Computed values

compound  symmetry  system  method  remark  result
Ni$_{2}$Al$_{3}$  P-3m1  randomly distributed O interstitials, 3.0 per 100 lattice sites, begun near sites of Ni, with those atoms pushed between the sites instead, atoms at rest, averaged over directions  LDA + Kubo-Greenwood on PBEsol geometries  not checked against measurements; not fully relaxed  residual electrical resistivity 66.6 μΩ·cm; residual electrical resistivity normalized by defect concentration 22 μΩ cm per % of sites
amorphous Ga-Zn oxide (Ga:Zn = 1:1)  -  O atom (bonded to 1 Ga and 3 Zn; 3.16 Å from the defect) at an O vacancy (charge 0; the missing O was bonded to 2 Ga and 1 Zn; nearest metals Ga at 1.6 Å, Zn at 1.7 Å, Ga at 2.8 Å, Zn at 3.0 Å and Ga at 3.2 Å)  HSE06 on r2SCAN geometries  such values missed their lab check; a learned potential made the glass; the sign means little, as η is near 1  nuclear quadrupole coupling constant C_Q of ¹⁷O 3.40 MHz
Q³ α-cristobalite SiO$_{2}$(101) surface (4.9 SiOH nm⁻²)  -  band of the Si-O stretch of OH bonded to Si (mixed with the bend of OH bonded to Si; motion of the slab's own bonds; the lower in wavenumber of 2 such; one mode per cell) at the reacting site after the step O-HfCl3* + H2O2 → O-HfCl2(OOH)* + HCl (earlier: HfCl4 binds at O-H and loses Cl as HCl), cell area 1.6 nm²  HSE06-D3(BJ)  such values missed their lab check in r2SCAN+rVV10; the product may have lower forms  harmonic frequency ω 908 cm-1
fluorite calcium fluoride  -  $\mathrm{Y_{Ca}}$-$\mathrm{O_{F}}$ pair, charge +1, Cs symmetry, local vibrational mode: the only one  r2SCAN  may lie within the host's longitudinal optical band  harmonic wavenumber shift Δν on substituting ¹⁸O for ¹⁶O at the defect's oxygen site -5.4 cm-1
clean Ge(111)-2×2 adatom surface  -  reaction H2S(g) → SH* + H* (dissociative adsorption; SH goes to the Ge adatom and H to the Ge rest atom) at an adatom and the nearest rest atom (bare Ge and bare Ge), 1.66 nm² surface cell  transition-state theory on HSE06-D3(BJ)//r2SCAN+rVV10  r2SCAN+rVV10 missed its lab check on barriers  log10 of the reaction rate per free site in s⁻¹ from the gas at 1 Torr and 300 °C 3.2; log10 of the reaction rate per free site in s⁻¹ from the gas at 1 Torr and 400 °C 3.0; log10 of the reaction rate per free site in s⁻¹ from the gas at 1 Torr and 500 °C 2.9; log₁₀ of the first-order rate constant for reaction from the adsorbed state, in s⁻¹, at 300 °C 8.9; log₁₀ of the first-order rate constant for reaction from the adsorbed state, in s⁻¹, at 400 °C 9.1; log₁₀ of the first-order rate constant for reaction from the adsorbed state, in s⁻¹, at 500 °C 9.3
monoclinic ZrO2  P21/c  Al on Zr's site next to C on O's site, in its lowest form at each charge  DD-r2SCAN  not checked against measurements  relaxation volume of the defect with charge +3, electron chemical potential at the VBM 1.1 Å^3; relaxation volume for q = +3, E$_{F}$ at the CBM 2.0 Å^3; slope of defect formation energy vs. (001) biaxial tensile strain, charge state +3, Fermi level at VBM -59 meV/%; dE_f/dε (uniaxial stress ∥ [100], tensile ε > 0, q = +3, E$_{F}$ = E$_{VBM}$) 24 meV/%
gallium(III) nitride  -  $\mathrm{Vac_{N}}$-$\mathrm{Fe_{Ga}}$ pair, net magnetization 4 μB (q = 0), 3 μB (q = -1)  HSE06  such energies were too low in their lab check  vertical excitation energy from the defect level to the CBM, initial charge state -1 1.41 eV; E$_{em}$ for hole capture at q = -1 (vertical, if radiative) 1.80 eV
hydroxylated monoclinic HfO$_{2}$(-111) slab carrying 2.3 bridging and 2.3 terminal OH groups per square nanometer  -  band of the bend of OH bonded to two Hf (the lower in wavenumber of 2 such; 2 modes per cell) at the reacting site after the step O-H* + MoF6 → O-MoF5* + HF, cell area 1.3 nm²  r2SCAN+rVV10  not checked against measurements; other bonds also changed, which the equation doesn't show; the product may have lower forms  integrated IR absorption intensity per cell, polarised along the surface normal 28 km/mol
SiHCl$_{3}$(ads) → SiCl$_{3}$(ads) + H(ads) on Si-terminated PtSi(011), axes b < a < c, at an Cl precoverage of 6.3 nm⁻²  -  surface cell area 1.58 nm²  optB88-vdW//rev-vdW-DF2  the same calculation in rev-vdW-DF2 missed its lab check on clean surfaces' barriers; the surface itself rearranges; the clean surface was searched harder than the layer  ΔΔE_TS (covered − clean, each vs. gas phase) 1.11 eV
amorphous In-Ga-Zn-O (In:Ga:Zn = 2:1:3)  -  O atom (neighbours Ga at 1.86 Å (which has 4 O), Zn at 2.10 Å (4 O), Zn at 2.19 Å (4 O), In at 2.19 Å (5 O); 2.37 Å from the defect) at an O vacancy (charge 0; the missing O was bonded to 2 In, 1 Ga and 1 Zn; nearest metals In at 1.9 Å, In at 2.2 Å, Ga at 2.4 Å, Zn at 3.0 Å and Zn at 3.4 Å)  r2SCAN with a full core hole  such values missed their lab check; a learned potential made the glass; includes a lasting rearrangement of the glass  chemical shift of the O K absorption edge onset vs. the same atom with the defect absent -0.59 eV; O K-edge NEXAFS centroid shift referenced to the same atom without the defect -0.32 eV
Hf$_{2}$Si$_{2}$O$_{5}$N$_{2}$ glass  -  reaction Si-O + H2 → Si-H + H-O of one molecule with one Si-O bond, site selected as typical, Si–O distance 1.63 Å, first shell of 1 O and 3 N for the attacked Si and 2 Si for the leaving O, Si–O–Si = 132°  PBE0-D3(BJ) on r2SCAN+rVV10 geometries  a learned potential made the glass; the highest of 2 saddles; the attacked bond doesn't fully break; a higher saddle may lie on the way; the search may have missed a lower form  computed Γ-point band gap of the cell at the transition state 4.73 eV
aqueous-phase attack of the HF$_{2}$⁻ ion that cleaves the Si–N bond of Si(NH$_{2}$)$_{3}$-NH$_{2}$ (a cluster representing silicon nitride)  -  1 M etchant, 4 more waters treated explicitly, associative channel, distinct from the lowest-lying path found  r2SCAN-D4/SMD//B3LYP-D4  this method missed its lab check; ωB97M-V's Si-N barriers are far below those from measured etch rates  overall free-energy barrier ΔG‡ (25 °C, largest climb from the reactants or any earlier minimum) 26.2 kJ/mol
GaN (wurtzite), Be content 4.17% and Si content 4.17% of cation sites  -  stress-free, Ga$_{44}$Be$_{2}$Si$_{2}$N$_{48}$ SQS supercell, one configuration  r2SCAN  not checked against measurements  static dielectric constant perpendicular to c at fixed strain 9.66; static dielectric tensor component ε$_{33}$ at fixed strain 10.70
the reaction Al(N(CH3)2)2Cl* → Al(N(CH3)2)2* + Cl* on Al/Cu-terminated η2-CuAl(001) (axes b < c < a)  -  -  harmonic transition-state theory on rev-vdW-DF2  this method missed its lab check on barriers  log₁₀ of the forward rate constant k$_{f}$ (s⁻¹) at 200 °C 3.2; log₁₀ of the forward rate constant k$_{f}$ (s⁻¹) at 300 °C 4.9; log₁₀ of the forward rate constant k$_{f}$ (s⁻¹) at 400 °C 6.1; log10 k$_{b}$ (s⁻¹ per site, unit coverages) at 300 °C 5.7; log10 of the fraction of gas-phase collisions with the surface that lead to reaction at 300 °C 0.0
Ge on the Cu site at the (112)[1-10] symmetric tilt grain boundary in θ-CuAl$_{2}$  -  solute on the Cu site 1.5 Å away from the interface plane, boundary area of 0.83 nm² per solute atom  r2SCAN  not checked against measurements  E$_{seg}$ relative to a substitutional site in bulk CuAl$_{2}$ (negative if bound) 0.10 eV
reaction Ru(CO)$_{5}$* → Ru(CO)$_{4}$* + CO* on Al-terminated RuAl(100) whose surface already holds 5.0 C$_{2}$H$_{5}$ per nm²  -  surface cell area 1.61 nm²  RPBE//rev-vdW-DF2  -  E$_{TS}$ relative to the gas-phase reactant 3.61 eV; ΔΔE_TS (covered − clean, each vs. gas phase) 4.26 eV